First-principles data

rock-salt MgSe [Fm3̄m, #225] by PBE (remark: without LO-TO splitting) => highest Γ-point phonon frequency 173 cm⁻¹